rhombohedral BaIn2P2 [#166]
functional: PET-OMat-S (machine-learned potential)
min. optical phonon freq. at Γ (imag. as negative): 57.26 cm^-1

In2Al2PAs3 [P-4m2], -1% biaxial strain in the (110) plane
functional: hybrid DFT (HSE06)
min. optical phonon freq. at Γ (imag. as negative): 60.22 cm^-1

orthorhombic Ta6NiPt3 [#38], (100) in-plane biaxial strain of +1.5%, no out-of-plane cell relaxation
functional: DFT (r2SCAN)
min. optical phonon freq. at Γ (imag. as negative): 25.09 cm^-1

orthorhombic InAlB2P4 [#25], P = 5 GPa
functional: hybrid DFT (HSE06)
min. optical phonon freq. at Γ (imag. as negative): 90.33 cm^-1

tetragonal TaNbCo2Si2 [#115]
functional: DFT-PBEsol
min. optical phonon freq. at Γ (imag. as negative): 149.2 cm^-1

trigonal B4N2PAs [#156]
functional: DFT (r2SCAN)
min. optical phonon freq. at Γ (imag. as negative): 133.9 cm^-1

monoclinic In2BNP2 [#8]
functional: PET-MAD-S 1.6 (machine-learned potential)
min. optical phonon freq. at Γ (imag. as negative): 86.13 cm^-1

hexagonal TiPdGe [#189], +1% [11-20] uniaxial strain, lateral dimensions fixed
functional: PET-OMat-S (machine-learned potential)
min. optical phonon freq. at Γ (imag. as negative): 64.95 cm^-1

cubic ZnRh2In [#225], constrained to the FeRh2In lattice
functional: DFT-PBEsol
min. optical phonon freq. at Γ (imag. as negative): 172.0 cm^-1

tetragonal CoRh2Pt [#119]
functional: SevenNet-0 (machine-learned potential)
min. optical phonon freq. at Γ (imag. as negative): 111.5 cm^-1

monoclinic CSi7 [#8]
functional: DFT-PBEsol
min. optical phonon freq. at Γ (imag. as negative): 108.8 cm^-1

tetragonal Ta3MoW4 [#123]
functional: PET-OMAD-S (machine-learned potential)
min. optical phonon freq. at Γ (imag. as negative): 54.67 cm^-1

tetragonal MgCdSi2As4 [#82], [110] axis strained uniaxially by +1.2%
functional: DFT-PBEsol
min. optical phonon freq. at Γ (imag. as negative): 55.70 cm^-1

trigonal Ag4CuIn [#156]
functional: SevenNet-0 (machine-learned potential)
min. optical phonon freq. at Γ (imag. as negative): 30.32 cm^-1

rhombohedral MgMnC2O6 [#148]
functional: DFT-PBEsol
min. optical phonon freq. at Γ (imag. as negative): 170.9 cm^-1

trigonal CaMg2P2 [#164], [0001] axis strained uniaxially by -3.6%
functional: DFT (r2SCAN)
min. optical phonon freq. at Γ (imag. as negative): 174.8 cm^-1
average lattice thermal conductivity at 300 K: 10.36 W/mK
in-plane (⊥ c) lattice thermal conductivity at 300 K: 10.42 W/mK
lattice contribution to the c-axis thermal conductivity at 300 K: 10.24 W/mK
isotropic average of the lattice thermal conductivity tensor at 300 K in the absence of isotopic disorder: 10.69 W/mK

orthorhombic Ga3AlP3As [#38]
functional: DFT-PBEsol
min. optical phonon freq. at Γ (imag. as negative): 71.09 cm^-1
average lattice thermal conductivity at 300 K: 40.36 W/mK
isotropic average of the lattice thermal conductivity tensor at 300 K in the absence of isotopic disorder: 41.58 W/mK

monoclinic MgMoS4 [#13]
functional: PET-OMAD-S (machine-learned potential)
min. optical phonon freq. at Γ (imag. as negative): 42.17 cm^-1

cubic ScZrRhCu [#216], P = 3 GPa
functional: hybrid DFT (HSE06)
min. optical phonon freq. at Γ (imag. as negative): 83.21 cm^-1

Hg4MnSe2Te3 [Imm2]
functional: DFT-PBEsol
remark: not the ground state
min. optical phonon freq. at Γ (imag. as negative): 17.01 cm^-1

tetragonal RbFeSe2 [#119]
functional: hybrid DFT (HSE06)
remark: not the ground state; doubtful: it relaxed to a cell whose proportions differ from the given one's by over 8%
min. optical phonon freq. at Γ (imag. as negative): 66.13 cm^-1

trigonal Mg3Hg2ZnS6 [#156]
functional: DFT (r2SCAN)
min. optical phonon freq. at Γ (imag. as negative): 18.87 cm^-1

TaZr2Mo5 [I4/mmm]
functional: DFT-PBEsol
min. optical phonon freq. at Γ (imag. as negative): 112.7 cm^-1

monoclinic K2ThCu2S4 [#12], P = 6 GPa
functional: DFT-PBEsol
min. optical phonon freq. at Γ (imag. as negative): 83.96 cm^-1

tetragonal Pb4Zr3O10 [#139], constrained to the Ba4Zr3O10 lattice
functional: hybrid DFT (HSE06)
min. optical phonon freq. at Γ (imag. as negative): -131.3 cm^-1

Ba6InGaO10 [I-42m]
functional: CHGNet 0.3.0 (machine-learned potential)
min. optical phonon freq. at Γ (imag. as negative): -71.63 cm^-1

orthorhombic SnGe5 [#44]
functional: DFT (LDA)
min. optical phonon freq. at Γ (imag. as negative): 65.56 cm^-1

cubic In4Sb3Bi [#215], (001) in-plane biaxial strain of +4.5%, no out-of-plane cell relaxation
functional: BEEF-vdW
min. optical phonon freq. at Γ (imag. as negative): 31.79 cm^-1

tetragonal CsAgPo [#129]
functional: PET-MAD-S 1.6 (machine-learned potential)
min. optical phonon freq. at Γ (imag. as negative): 19.32 cm^-1

cubic Sr3GaO [#221]
functional: hybrid DFT (HSE06)
min. optical phonon freq. at Γ (imag. as negative): 79.02 cm^-1

ScMn2Si2 [I4/mmm], on the lattice of DyMn2Si2
functional: DFT (r2SCAN)
remark: doubtful
min. optical phonon freq. at Γ (imag. as negative): 168.2 cm^-1

tetragonal TaWMoRh [#99]
functional: PET-OMat-S (machine-learned potential)
min. optical phonon freq. at Γ (imag. as negative): 96.45 cm^-1